Computed values

monoclinic Au10ZnIn6 [C2/m, monoclinic]
functional: r2SCAN
calculated bandgap energy: 0.00 eV

monoclinic Mg4Ir2B3 [C2/m, monoclinic]
functional: r2SCAN
density of states at the Fermi energy including spin-orbit interaction: 0.28 per eV per atom
binding energy per atom relative to free atoms (SOC included): 4.64 eV atom⁻¹

tetragonal CaSnSe2 [P4/mmm, tetragonal]
functional: r2SCAN+rVV10
absorption cross section per particle volume (C_abs/V) for a small sphere immersed in water, 400 to 700 nm: 16 μm²/μm³
absorption cross section per particle volume (C_abs/V) for a small sphere immersed in water, 700 to 1350 nm: 3.0 μm²/μm³

rhombohedral Ba2GaTaO6 [R-3m, rhombohedral]
functional: r2SCAN
compression modulus: 140 GPa

rhombohedral K2VTe3O12 [R-3m, rhombohedral]
functional: r2SCAN shifted to the HSE06 gap
n⊥c (λ = 589 nm): 1.92
index of refraction along c at a wavelength of 589 nm: 2.10

monoclinic Y4SnAsTe2 [P2/m, monoclinic]
functional: r2SCAN+rVV10
NN Y–As separation: 2.92 Å
NN Y–Sn separation: 2.98 Å
NN Y–Te separation: 3.10 Å

Ba2B10O17 [P-1]
functional: r2SCAN
hole effective mass at 15 degrees from the direction perpendicular to the bc plane: 5.5 mₑ
hole eff. mass (10° from c): 8.2 mₑ
hole effective mass at 22° from [11−1]: 12 mₑ

Cs3PaU2As6 [C2/m]
functional: r2SCAN+rVV10
average Bader volume per Cs atom: 38.4 Å^3
average Bader volume per Pa atom: 22.1 Å^3
average Bader volume per U atom: 21.8 Å^3
average Bader volume per As atom: 35.2 Å^3